HSE06 (partly with r2SCAN force constants) + T-matrix and Boltzmann transport run on zinc-blende AlP (F-43m), magnesium in an interstitial position, charge +2, no free-carrier scattering, 1e20 defects/cm³ (remark: the same calculation in r2SCAN missed its lab check on dopants that give free carriers; the defect's scattering is probably a little low) finished: average phonon-defect scattering rate at 1 THz = 0.063 ns⁻¹, average phonon-defect scattering rate at 1.5 THz = 0.39 ns⁻¹, average phonon-defect scattering rate at 2 THz = 1.5 ns⁻¹, average phonon-defect scattering rate at 3 THz = 14 ns⁻¹, average phonon-defect scattering rate at 4 THz = 69 ns⁻¹, average phonon-defect scattering rate at 6 THz = 150 ns⁻¹
r2SCAN+rVV10 run on bare (110)-oriented Mo, band of the C-C stretch of CH bonded to two C and Ru (the lower in wavenumber of 2 such; one mode per cell) at the reacting site after the step RuCp2 → Ru(C5H5)* + C5H5*, 1.1 nm² cell (remark: not checked against measurements; the product may have lower forms) finished: IR intensity per cell with the field normal to the surface = 2.3 km/mol